DFT results

According to ωB97X-D3(BJ), the gas-phase protolysis Cu(iPr-amd) + CH3CH(CH3)OH → Cu(CH3CH(CH3)O) + HiPr-amd (HiPr-amd: N,N'-diisopropylacetamidine, iPr-amd: N,N'-diisopropylacetamidinate) has a new Cu–O bond length in the first product of 1.80 Å, a BO_Mayer(Cu–O) of the new bond in product 1 of 0.83, a net atomic charge of Cu in the first product by Hirshfeld partitioning of 0.41 e, a length of the newly formed H–N bond in the second product of 1.01 Å and a Mayer's bond order for the new hydrogen-nitrogen bond in the second-listed product of 0.98.
At the ωB97X-D3(BJ) level, the reactant complex of the gas-phase silylation Cu(acac)2 + SiH2Cl2 → Cu(SiHCl2)(acac) + Hacac (doublet; Hacac: acetylacetone (enol), acac: acetylacetonate) shows a scissile Cu–O bond distance of 1.93 Å, a Mayer bond order (MBO) of the Cu–O bond cleaved during the reaction of 1.16, a scissile H–Si bond distance of 1.47 Å, a Mayer bond order (MBO) of the H–Si bond cleaved during the reaction of 0.94, a Cu–Si distance (bond formed in the reaction) of 3.63 Å and a MBO of the Cu–Si bond that forms in the reaction of 0.00.